Simulation summary

HSE06 gives the (0 1 0) surface of arsenopyrite-type FeAsSe (t_film = 8.7 Å) an ionization potential (IP) of 4.6 eV.
r2SCAN+SOC gives the (0 1 0) surface of monoclinic Mo6TaTi2 (C2/m, no. 12) (t_film = 6.6 Å) a D(E) averaged from about 0.2 eV below to about 0.2 eV above EF of 1.083 states/eV per atom.